Calculated properties

When Nd_Ca in monoclinic calcium indium fluoride CaIn2F8 in C2/m (in the growth regime where the defect forms most readily) is calculated with r²SCAN with HSE06 band edges, the defect formation energy E^f for a mid-gap Fermi level is -1.21 eV. When V_Zn in trigonal calcium copper zinc arsenide Ca3Cu2Zn2As4 in P-3m1 (in the growth regime where the defect forms most readily) is calculated with r²SCAN with HSE06 band edges, the defect formation energy E^f for a mid-gap Fermi level is -0.50 eV. When Cs on Tm's site in CsTmZnTe3 in Cmcm (in the growth that favours it most) is calculated with r²SCAN+rVV10 with HSE06 band edges (remark: further charges may be stable), the defect formation energy E^f for a mid-gap Fermi level is 1.48 eV. When S on Sb's site in La3SbS6 in Cmc21 (in the growth that favours it most) is calculated with r²SCAN+rVV10 with HSE06 band edges (remark: further charges may be stable), the defect formation energy E^f for a mid-gap Fermi level is 1.51 eV. We ran r²SCAN with HSE06 band edges on Mg_Na in cubic sodium yttrium ruthenium hydride NaYRuH6 in F-43m (in the growth regime where the defect forms most readily) and found that its defect formation energy E^f for a mid-gap Fermi level is -0.66 eV. When V_Hg in tetragonal Hg2GeSiAs4 in I-4 (growth environment most conducive to this defect, lattice site 2c (0, 0.5, 0.25)) is calculated with r²SCAN+rVV10 with HSE06 band edges, the defect formation energy E^f for a mid-gap Fermi level is 0.95 eV. We ran r²SCAN+rVV10 with HSE06 band edges on Si_i in 2H-tungsten diselenide (in the growth regime where the defect forms most readily) (remark: further charges may be stable) and found that its defect formation energy E^f for a mid-gap Fermi level is 4.38 eV. When Ca_Y in orthorhombic yttrium magnesium aluminum selenide YMgAlSe4 in Imma (in the growth regime where the defect forms most readily) is calculated with r²SCAN+rVV10 with HSE06 band edges (remark: further charges may be stable), the defect formation energy E^f for a mid-gap Fermi level is 0.92 eV. When F on Br's site in C12H18Br4 in Cc (site 4a at 0.28 0.33 0.79, in equilibrium with the phases into which the crystal would decompose) is calculated with r²SCAN+rVV10 with HSE06 band edges (remark: further charges may be stable), the defect formation energy E^f for a mid-gap Fermi level is 0.60 eV. We ran r²SCAN with HSE06 band edges on S on N's site in Be2PN3 in Cmc21 (site 8b at 0.16 0.17 0.38, in the growth that favours it most) and found that its defect formation energy E^f for a mid-gap Fermi level is 3.02 eV. When Cl_S in triclinic scandium(III) sulfide in P-1 (2i site, fractional coordinates 0.35, 0.22, 0.38, growth regime where this defect forms most readily) is calculated with r²SCAN with HSE06 band edges, the defect formation energy E^f for a mid-gap Fermi level is -0.26 eV. When V_N in cubic lithium aluminum nitride in Ia-3 (lattice site 8a (0 0 0), growth environment most favourable for its incorporation) is calculated with r²SCAN with HSE06 band edges, the defect formation energy E^f for a mid-gap Fermi level is 1.08 eV.